When HfSi5C4Ge2 in P3m1 is calculated with MS1, the formation enthalpy is 0.20 eV atom⁻¹.
When CoPt5Cu6 in P-62m is calculated with EAM (force field), the average volume per atom is 12.5 Å³/atom.